V5Cs2O13 in I4mm, point defect Cl_O (site 4 of 4), substituted fraction x = 1/26 by r²SCAN+D3(BJ) (remark: doubtful) => theoretical largest energy gap near the Fermi level 1.799 eV
PbKF2Br in Cmcm by r²SCAN+SOC (remark: doubtful: it includes the strain energy of another functional's geometry) => E_form -2.32 eV per atom
AgAu3Pd3 in P6_3/m, (10-10) slab, film thickness 12.9 Å by r²SCAN+SOC => work function φ 5.02 eV
Al3Cu7 in C2/m by HSE06 => theoretical VBM–CBM gap 0.00 eV